Calculated properties

With EAM (force field), we obtain for TiCoAl4 (Amm2) a bulk modulus of 84 GPa.
With PBEsol, we obtain for Ga$_{2}$CdSiAs$_{4}$ (I$\bar{4}$2m, No. 121) a bulk modulus of 68 GPa.
With SG4, we obtain for a (100)-cut slab of WTi$_{2}$B$_{2}$ (about 9 Å thick (on the ordered crystal's own axes), with Hf for the outermost Ti) a density of states within about 0.2 eV of the Fermi level of 0.588 states/eV per atom.
With HSE06, we obtain for Sn substituting for Ti in TiS2 (I41/amd) (1 in 8) (remark: doubtful: it includes the strain energy of another functional's geometry) a substitution energy of 3.5 eV.
With PBEsol, we obtain for a F atom occupying an O lattice site (site 2 of 3) in TaRbP$_{2}$O$_{8}$ (C2/m, No. 12) (1 in 24) a net spin moment of the cell of 1 μB and a largest spin moment on one atom of 0.167 μB.
Calculations on AlMo$_{4}$Nb$_{2}$Ti (R$\bar{3}$m, No. 166) with PBEsol yield a density of states within about 0.2 eV of the Fermi level of 0.925 states/eV per atom, a shear modulus (Hill average) of 62.30 GPa, a Young's modulus (Hill average) of 169.9 GPa, an elastic constant C11 of 292.1 GPa, an elastic constant C12 of 176.4 GPa and an elastic constant C13 of 151.3 GPa.
With r2SCAN+SOC, we obtain for GaHf$_{3}$N$_{2}$ (P6$_{3}$/mmc, No. 194) a density of states within about 0.4 eV of the Fermi level of 0.341 states/eV per atom.
With optB88-vdW, we obtain for a Hf atom occupying an Y lattice site in AgYMg$_{2}$ (Cmcm, No. 63) (1 in 8) a density of states within about 0.4 eV of the Fermi level of 0.621 states/eV per atom.
Calculations on a sheet of VOF2 (Imm2) (3 layers) with MACE-MPA-0+D3(BJ) (machine-learned potential) yield a cleavage energy of 0.3 J/m2.
With LDA, we obtain for a neutral vacancy on the Se sublattice (4-fold site) in BiBaSe$_{3}$ (P$\bar{1}$, No. 2) (30-atom cell, from the pure elements) (remark: doubtful: it includes the strain energy of another functional's geometry) a defect formation energy of 0.7 eV.
Calculations on Co5NiCu10 (Amm2) with EAM (force field) yield a transverse speed of sound in a polycrystal of 2.612 km/s and an elastic Debye temperature of 384.3 K.
Calculations on HgMg$_{3}$TeSe$_{3}$ (R3m, No. 160) with r2SCAN yield a mean electron mass of 0.16 m_e.
With PBEsol, we obtain for the (001) surface of TaCo2B4 (Immm) (18.5 Å film) a work function of 5.1 eV.
With HSE06, we obtain for the (100) surface of Cs2YbCl4 (I4/mmm) (5.3 Å film) (remark: doubtful) an ionization energy of 3.9 eV.
With r2SCAN, we obtain for a (100)-oriented In$_{6}$P$_{5}$As surface (C2, No. 5) (18.8 Å film) a surface energy of 0.7 J/m2.
Calculations on Ga substituting for Al in TiRuRhAl (F-43m) (1 in 8) with mBEEF yield a density of states within about 0.4 eV of the Fermi level of 0.111 states/eV per atom.
With MS2, we obtain for SnAlTi$_{4}$C$_{2}$ (P$\bar{6}$m2, No. 187) a density of states within about 0.4 eV of the Fermi level of 0.407 states/eV per atom.
With HISS, we obtain for a (001) slab of lisiguangite (BiPtCuS$_{3}$) (12.5 Å film) a computed smallest direct gap of 1.950 eV.
Calculations on Pd$_{2}$Y$_{7}$S$_{2}$ (Imm2, No. 44) with TM (remark: doubtful: it includes the strain energy of another functional's geometry) yield an energy of formation of -1.0 eV/atom.
With LDA, we obtain for a neutral vacancy on the Se sublattice (site 2 of 2) in ZrSSe (Pmn2$_{1}$, No. 31) (24-atom cell, from the pure elements) (remark: doubtful: it includes the strain energy of another functional's geometry) a defect formation energy of 3.6 eV.
Calculations on the (10-10) surface of Ba2NF (R-3m) (3.4 Å film) with HSE06 yield an electron affinity of 1.4 eV.
With HSE06, we obtain for the (110) surface of MgGeN2 (I-42d) (5.0 Å film) an electron affinity of 3.1 eV.
Calculations on Cd5SSe2Te2 (Cm) with PBEsol yield a hole mass (harmonic mean over directions) of 0.136 m_e, a shear modulus (Hill average) of 15.10 GPa, a Young's modulus (Hill average) of 41.04 GPa, a Poisson's ratio (Hill average) of 0.359 and a longitudinal speed of sound in a polycrystal of 3.489 km/s.
Calculations on Pd substituting for Ni (site 2 of 2) in TiNi3Si8 (R-3m) (1 in 12) with LDA (remark: doubtful: it includes the strain energy of another functional's geometry) yield a substitution energy of 0.9 eV.